Within r2SCAN, Ag2ZrO4 in No. 88 is found to have a maximum magnetic moment on an individual atom of 0.36 μ_B, a μ_0M_s of 0.00 T and a FM stabilisation energy against the most favourable competing order of -12 meV per magnetic atom.

TaVHgC in No. 164 was studied in r2SCAN, where its maximum magnetic moment on an individual atom equals 0.65 μ_B, its μ_0M_s equals 0.00 T, its unsigned degree of spin polarisation at EF equals 0.00 % and its FM stabilisation energy against the most favourable competing order equals -6 meV per magnetic atom.

LiRhSiO4 in No. 62 was studied in r2SCAN, where its density ρ equals 4.89 g/cm³, its E_compound − E_competing phases equals 64 meV/atom and its crystal binding energy relative to isolated atoms equals 5.37 eV atom⁻¹.

Within r2SCAN, Pr2AlO3N in I4mm (remark: 4f moments left out) is found to have a magnetic moment of 0.00 μB per atom.

Within r2SCAN, IrCuGa2 in No. 123 is found to have a density ρ of 12.10 g/cm³, an E_compound − E_competing phases of 175 meV/atom, a crystal binding energy relative to isolated atoms of 4.37 eV atom⁻¹ and a density of states at the Fermi level of 0.36 per eV per atom.

the (11-1) Y2Rh2Si surface in No. 15 was studied in r2SCAN (remark: on (11−1), C next to Rh and Y, H to Rh), where its r2SCAN CH4* dissociation barrier equals 0.88 eV, its dissociative adsorption barrier of gas-phase CH4 (r2SCAN) equals 0.66 eV and its r2SCAN transition-state energy for CH4 dissociation equals 0.66 eV.

Within r2SCAN, LaSm2SbO7 in No. 63 is found to have a density ρ of 7.03 g/cm³.

the (11-20) LaNi2Ir3 surface in No. 191 (NSP calculation) was studied in PBEsol, where its surface formation energy equals 2.45 J/m^2.